{"formula": "Y4IrGe3", "sg": "Pmm2", "xc": "r²SCAN", "field gradient Vzz (Ir) [×10²¹ V/m²]": 20.8, "field gradient's asymmetry (Ir)": 0.80, "quadrupole coupling size (Ir) [MHz]": 411, "highest NQR line (Ir) [MHz]": 227}
{"formula": "Sc2Fe3Pt", "sg": "P63/mmc", "xc": "r²SCAN", "field gradient Vzz (Pt) [×10²¹ V/m²]": -21.3, "field gradient's asymmetry (Pt)": 0.00}